AgIn (P3m1) (-0.8% uniaxial strain along [0001]) was studied in PBE (remark: doubtful), where its density of states within about 0.2 eV of the Fermi energy equals 0.326 states/eV per atom.

TaHfSe4 (P2/m, No. 10) (under +2.25% shear between [010] and [001]) was studied in PBE, where its density of states within about 0.2 eV of the Fermi energy equals 0.347 states/eV per atom.

MoTaAs3 (C2/m, No. 12) (-0.5% [100] uniaxial strain) was studied in PBE, where its density of states within about 0.2 eV of the Fermi energy equals 0.420 states/eV per atom, its ΔE vs. the undeformed cell equals 0.178 meV/atom and its σ (uniaxial, tension positive) equals -0.698 GPa.

A 2D sheet of Nb3Se2S4 was studied in r2SCAN, where its density of states within about 0.2 eV of the Fermi energy equals 0.890 states/eV per atom.